Computed values

We ran transition-state theory on HSE06-D3(BJ)//r2SCAN+rVV10 with a CCSD(T) cluster correction on the reaction O-SiHCl2* + H2O2 → O-SiHCl(OOH)* + HCl (co-reactant's ligand exchange; following O-H* + SiHCl3 → O-SiHCl2* + HCl; the grafted Si is bonded to one O of the surface) on α-cristobalite SiO2(101) with 4.9 single silanols per nm² (1.63 nm² cell) (remark: r2SCAN+rVV10 missed its lab check on barriers; a higher saddle may lie on the way) and found that its base-10 logarithm of the forward reaction rate (s⁻¹ per vacant site) for the gaseous reactant at 1 Torr and 100 °C is -2.8, its base-10 logarithm of the forward reaction rate (s⁻¹ per vacant site) for the gaseous reactant at 1 Torr and 200 °C is -2.3, its base-10 logarithm of the forward reaction rate (s⁻¹ per vacant site) for the gaseous reactant at 1 Torr and 300 °C is -2.0, its base-10 logarithm of the forward reaction rate (s⁻¹ per vacant site) for the gaseous reactant at 1 Torr and 400 °C is -1.8, its log_10 k(100 °C) for barrier crossing by the adsorbed reactant (k in s⁻¹) is 1.7 and its log_10 k(200 °C) for barrier crossing by the adsorbed reactant (k in s⁻¹) is 3.6.